formula	symmetry	case	theory	result
GaAl3BAs5	R3m	-1.5% biaxial strain in the (0001) plane	DFT (r2SCAN)	strain energy 5.331 meV atom⁻¹; average in-plane stress (σ_xx + σ_yy)/2 (tensile > 0) -2.760 GPa
SnCoFeSi3	C2, monoclinic	-	PET-OMat-S (machine-learned potential)	transverse sound velocity v_t of the polycrystalline aggregate 3.494 km s⁻¹; Debye temperature from elastic constants 483.2 K